Computed values

We ran RPBE//rev-vdW-DF2 on the reaction Al(C2H5)3* + IrCl(CO)3* → Al(C2H5)3Cl* + Ir(CO)3* on Al/Ir-terminated IrAl(110) (remark: this method puts whole depositions too far uphill; a bond is so stretched that an adsorbate may be little more than its pieces) and found that its ΔE_rxn (species adsorbed separately) is -0.29 eV.

When AlH(CH3)2I* → AlH(CH3)I* + CH3* on Al-terminated Al3Ta(110) is calculated with optB88-vdW//rev-vdW-DF2 (remark: this method puts whole depositions too far uphill), the ΔE_rxn (species adsorbed separately) is -0.28 eV.

We ran rev-vdW-DF2//r²SCAN+rVV10 on the reaction PH2(tBu) → PH2* + tBu* (PH2(tBu) = (tert-butyl)phosphine) on bare Si0.5Ge0.5(100) slab whose surface dimers are buckled with p(2×2) periodicity (supercell area of 1.22 nm²) (remark: not checked against measurements; one random arrangement of the alloy) and found that its final-state energy with products adsorbed, relative to reactants at infinite separation is -1.48 eV.

We ran optB88-vdW//r²SCAN+rVV10 on the reaction OH* + AcOH → OAc* + H2O (AcOH = acetic acid) on methylated amorphous SiO2 (a model of SiOCH), with 2.8 Si-CH3 and 1.4 OH per nm² (1.45 nm² cell) (remark: not checked against measurements; one patch of a glass that a learned potential made; the slab may have a lower form) and found that its final-state energy with products adsorbed, relative to reactants at infinite separation is -0.38 eV, its overall reaction energy, separated reactants to separated products is 0.02 eV and its E_des of the gaseous product is 0.40 eV.

We ran r²SCAN on r²SCAN+rVV10 geometries on the reaction Si-N + H2O → Si-OH + H-N of one molecule with one Si-N bond in amorphous Si44N62H26 (a model of SiN:H at 20 at.% H concentration) (3 typical bonds, averaged) (remark: the same calculation in r2SCAN+rVV10 missed its lab check on reaction energies; the glass is a bond-switching model; many such bonds gave no path; at some sites the attacked bond doesn't fully break; at some sites it includes a lasting rearrangement of the glass) and found that its Δ_rE relative to the infinitely separated molecule and glass, negative if exoergic is 1.44 eV.

When the reaction CH3C(O)2CHC(CH3)O* + O* → CH3C(O)2CHC(CH2)O* + OH* on Rh(211) is calculated with r²SCAN+rVV10//rev-vdW-DF2 (remark: not checked against measurements; the slab's lower magnetic state isn't used), the ΔE_rxn (species adsorbed separately) is -0.71 eV.

When the surface reaction CH3CH2CH2CH2(ads) → CH3CH2CH2CH(ads) + H(ads) on C49-TiSi2(021) with Si termination (lattice parameters a < c < b) is calculated with r²SCAN+rVV10//rev-vdW-DF2 (remark: not checked against measurements), the ΔE_rxn (species adsorbed separately) is 0.48 eV.

We ran RPBE//rev-vdW-DF2 on the reaction MoCp2Cl2* + O* → MoCpCl2* + cyclo[CH(O)CHCHCHCH]* on Mo(110) (remark: this method puts whole depositions too far uphill) and found that its ΔE_rxn (species adsorbed separately) is -1.09 eV.

We ran r²SCAN+rVV10//rev-vdW-DF2 on the dissociation of adsorbed CH3CH2CH2CH into adsorbed CH3CH2CH2C and H on Ir(111) (remark: not checked against measurements) and found that its ΔE_rxn (species adsorbed separately) is -0.94 eV.

When the reaction O-H* + MoCp2H2 → O-MoH(C5H5)2* + H2 (MoCp2H2 = bis(cyclopentadienyl)dihydridomolybdenum) on monoclinic ZrO2(-111), hydroxylated (4.5 bridging OH per nm²) (supercell area of 1.33 nm²) is calculated with optB88-vdW//r²SCAN+rVV10 (remark: not checked against measurements), the final-state energy with products adsorbed, relative to reactants at infinite separation is -0.94 eV, the overall reaction energy, separated reactants to separated products is -0.79 eV and the E_des of the gaseous product is 0.15 eV.

We ran optB88-vdW//rev-vdW-DF2 on the reaction Ru(CH3C(CH)C(CH2)CH3)(CO)3* → Ru(CO)3* + CH3C(CH)C(CH2)CH3* on Ru(10-15) (remark: this method puts whole depositions too far uphill) and found that its ΔE_rxn (species adsorbed separately) is 0.01 eV.

When dissociation of adsorbed CH3CH(CH3)NCCH2 into CH3C(CH3)NCCH2* and H* on Si-terminated NiSi2(111) is calculated with RPBE//rev-vdW-DF2 (remark: not checked against measurements), the ΔE_rxn (species adsorbed separately) is 0.49 eV.